atomic oxygen on the Re monolayer supported on Os(0001) at a strain of +2% by r2SCAN -> Ead of O at 1/4 ML coverage -3.91 eV, differential O adsorption energy from 1/4 to 1/2 ML -3.68 eV, adsorption energy of oxygen on increasing the coverage from 1/2 to 1 ML -3.30 eV, perpendicular stretch frequency ν⊥ of O adatoms at 1/4 ML 540 cm-1